{"compound": "amorphous Si₃N₄ film surface with NH₂ and NH site densities of 4.3 and 4.3 nm⁻², respectively", "system": "reaction N-H* + Ru(EtCp)(dmpd) → N-Ru(EtCp)* + Hdmpd (Ru(EtCp)(dmpd) = (2,4-dimethylpentadienyl)(ethylcyclopentadienyl)ruthenium) at a full inhibitor layer of acetic acid (bound by AcOH + NH2* → C2H3O2* + NH3; 4.3 per nm²), 1.16 nm² cell", "method": "optB88-vdW//r2SCAN+rVV10", "remark": "not checked against measurements; from a constrained structure, not a true saddle; its edge-sharing tetrahedra may be unusually reactive; one patch of a glass that a learned potential made; the slab has a lower form", "transition-state level, with the zero of energy at the separated reactants [eV]": 1.74, "reaction barrier from the adsorbed state [eV]": 2.94, "change in transition-state energy on inhibition, inhibited minus uninhibited, most favourable site on each surface [eV]": 1.68}